Computed values

* SrCaAuAg [F$\bar{4}$3m, no. 216]: r²SCAN energy of formation -0.51 eV/atom
* NbB$_4$ [Immm, no. 71]: AM05 energy of formation -0.13 eV/atom
* La$_2$FeSn [R3m, no. 160]: PBEsol (remark: not the ground state) energy of formation -0.19 eV/atom
* Ti5MoCN5 [P3m1]: LDA (remark: doubtful: it includes the strain energy of another functional's geometry) energy of formation -1.70 eV/atom
* InAlO3 [Cmc21]: rVV10 energy of formation -2.36 eV/atom
* CsRb$_2$InI$_6$ [R3, no. 146]: rev-vdW-DF2 energy of formation -1.39 eV/atom
* Zn$_2$HfO$_4$ [Fd$\bar{3}$m, no. 227]: r²SCAN+rVV10 energy of formation -2.43 eV/atom
* LaZnAs [P3m1, no. 156]: vdW-DF-C09 energy of formation -0.84 eV/atom